First-principles data

At the LDA level, WTiO4 (100) (P2_12_12, No. 18) (4.6 Å film) shows an EA of 5.62 eV.